{"formula": "ordered In0.75Al0.25As", "sg": "#215", "case": "Co interstitial (Co_{i}), alloy with an ordered atomic arrangement", "xc": "DD-RSH-CAM", "remark": "this charge state isn't settled", "distance from the Co atom to its nearest neighbour, As (charge +2) [Å]": 2.55}